Computed values

[r2SCAN+rVV10] clean Si(001)-(2×1) under −1.5% biaxial strain, reaction BH3(g) → BH2* + H* (dissociative adsorption) at the two atoms of one dimer (bare Si and bare Si), 2.29 nm² simulation cell: d(B–Si) at the TS (bond formed) = 1.97 Å, d(H–Si) at the TS (bond formed) = 1.52 Å, R(B-H) in the transition-state geometry, bond broken = 1.91 Å, lower bound on ν_imag at the transition state = 293 cm-1